Calculated properties

* α-cristobalite SiO2(101) with 4.9 single silanols per nm², Cu atom (in C5H7CuO2; bonded to 2 O, and to O of the surface) of the adsorbed product of the step O-H* + Cu(acac)2 → O-Cu(acac)* + Hacac, coverage 0.61 per nm²: r2SCAN on r2SCAN+rVV10 geometries (remark: the product may have lower forms; less sure, as electrons probably drifted into a level that the hole pulls down) Cu Bader charge (core-hole state, incl. hole charge) 1.43 e, spin magnetic moment localised on the copper site with the core-level vacancy present 0.03 μ_B, Bader electrons gained by the adsorbate upon core-hole creation (overestimates the charge transfer) 0.38
* cuprite (dicopper oxide), complex of H at an interstitial site and a Cl-for-O substitution, charge -2, atom: Cu with 1 H at 1.76 Å, 1 O at 2.04 Å and 4 Cu at 2.45 to 2.64 Å, 1.4 Å from the defect: DFT-r2SCAN Cu Bader charge q (ground state) 0.29 e, Δq_Bader(Cu) relative to the pristine bulk -0.26 e
* adsorbate-free Cu (111) facet, surface Cu atom (bonded to 9 Cu, and to C of the adsorbate; 0.1 Å above the adsorbate-free surface's top heavy atom; one of 3 alike) beside the adsorbed product of the step CoCp(CO)2 → Co(C5H5)(CO)* + CO*, at a coverage of 1.14/nm²: r2SCAN on r2SCAN+rVV10 geometries (remark: not fully relaxed in its magnetic state; the product may have lower forms) ground-state q_Bader(Cu) 0.10 e, Cu Bader charge (core-hole state, incl. hole charge) 0.56 e, initial-state ΔBE(Cu 2p3/2) range across like atoms (max − min) 0.13 eV
* Cu₃Sn (No. 59), D0a structure, axes b < c < a: DFT-r2SCAN QB of Cu (8 Cu + 4 Sn neighbours) -0.09 e, net Bader charge of Sn on the site with 12 Cu nearest neighbors 0.26 e
* RhSi (Pnma), Cu migration by the vacancy mechanism, on Si's site, paired with a vacancy of Si, axes b < a < c: DFT-r2SCAN net atomic charge of Cu from Bader analysis, lowest-energy state 0.11 e, μ(Cu) in the lowest-energy state 0 μ_B, relaxation volume in the lowest-energy state -2.7 Å3, shortest Cu-Si distance in the lowest-energy state 2.46 Å, shortest Cu-Rh distance in the lowest-energy state 2.52 Å
* Ta₄N₃ (No. 139), interstitial Cu (Cuᵢ) diffusion, ordered-vacancy NaCl-type structure: DFT-r2SCAN Bader atomic charge of copper in the transition-state configuration -0.85 e, magnetic moment of Cu at the transition state 0 μ_B, V_rel (saddle point) 15.7 Å3, shortest Cu–Ta separation in the transition-state geometry 2.16 Å, shortest Cu–N separation in the transition-state geometry 2.72 Å